Cd substituting for Zn at the 180° domain wall on (213̄0) in wurtzite ZnO, an IDB* with a kink every 2½ cells, whose step moves those kinks, charge 0, one defect per 89 Å² of wall
functional: LDA on r2SCAN+rVV10 geometries
remark: not checked against measurements
binding energy to the wall (positive if they attract): 0.033 eV
size of its energy difference between the two domains: 0.001 eV

substitutional Sc_Zr defect at the (010) 180° domain wall of Pca2_1 ZrO₂, with the tetragonal pattern reversed and the polar layers in register, which is locally Pbca, charge -1, defect at (0, 0, 0) of the non-polar parent's cell, one defect per 54 Å² of wall
functional: r2SCAN on r2SCAN+rVV10 geometries
remark: not checked against measurements; uncorrected for its images' field, which can attract the wall
binding energy to the wall (positive if they attract): 0.023 eV
size of its energy difference between the two domains: 0.000 eV

Ti substituting for Ga at the 180° domain wall on (213̄0) in wurtzite GaN, an IDB* with a kink every 2½ cells, whose step moves those kinks, charge +1, one defect per 87 Å² of wall
functional: r2SCAN+rVV10
remark: not checked against measurements; uncorrected for its images' field, which can attract the wall
binding energy to the wall (positive if they attract): 0.187 eV
size of its energy difference between the two domains: 0.000 eV

a vacancy of O at the 180° domain wall on (010) in polar orthorhombic (Pca21) HfO2, with the tetragonal pattern kept and the polar layers in register, charge +1, defect at (0.25, 0.25, 0.25) of the non-polar parent's cell, 4-fold O site, one defect per 53 Å² of wall
functional: PBEsol on r2SCAN+rVV10 geometries
remark: not checked against measurements; uncorrected for its images' field, which can attract the wall
binding energy to the wall (positive if they attract): 0.445 eV
size of its energy difference between the two domains: 0.000 eV